When siderite (FeCO$_3$) is calculated with PBE+D3 (remark: D3 may have made this false), the low-frequency dielectric constant is 13.7. Experiment gives it a static permittivity of 6.78 (siderite, natural mineral).
We ran HSEsol on Mn$_4$Nb$_2$O$_9$ (P$\bar{3}$c1, #165) and found that its low-frequency dielectric constant is 17.7. In experiments on Mn4Nb2O9 (P-3c1), the static permittivity is 16 (at microwave frequency).
When t-Se is calculated with HSE06, the low-frequency dielectric constant is 5.5. Experimentally, it has a static permittivity of 8.5 (trigonal).
We ran PBEsol on double perovskite Ca$_2$AlTaO$_6$ and found that its low-frequency dielectric constant is 22.0. As measured, Ca(Al0.5Ta0.5)O3 (alloy, perovskite, P21/c) has a static permittivity of 20 (ceramic, microwave frequency).
We ran BLYP on CaC2-type BaO$_2$ and found that its low-frequency dielectric constant is 19.5. Experimentally, it has a static permittivity of 10.7 (C11, at 2 MHz).
We ran PBEsol on zincochromite (ZnCr$_2$O$_4$) and found that its low-frequency dielectric constant is 11.4.
We ran HSE06 on MgTe$_2$O$_5$ (Pbcn, #60) and found that its low-frequency dielectric constant is 14.2. When it is measured, the static permittivity is 10.5 (ceramic, at 5.3 GHz).
When rock-salt BaSe (Fm-3m) is calculated with LDA, the low-frequency dielectric constant is 13.5. In the lab, it shows a static permittivity of 10.7.